First-principles data

- (31-1) YSb<sub>15</sub>Br<sub>48</sub> surface [Cm, #8]: r2SCAN+rVV10 surface energy σ 0.17 J m-2
- (331) Li<sub>2</sub>RhGa surface [F-43m, #216]: DFT (PBEsol) surface energy σ 1.16 J m-2